At the r2SCAN level, PdRhTa2 (space group #139) shows a (ρλ)_max (worst transport axis) of 7.56 ×10⁻¹⁶ Ω m².
At the r2SCAN level, Ga2LaMg4 (space group #65) (remark: metallic, and in good metals electrons carry most of the heat) shows a B/G ratio of 1.48, a vl of 5.03 km/s, a transverse sound velocity of 2.99 km/s, an average elastic wave velocity vm of 3.32 km/s, a Debye temperature of 348 K and an amorphous limit of the lattice thermal conductivity of 0.76 W/mK.